Computed values

compound & space group & method & calculated electronic band gap [eV] \\
\hline
tetragonal HfSnO$_4$ (hafnium tin oxide) & I$\bar{4}$m2 & DD-PBE0 & 5.7 \\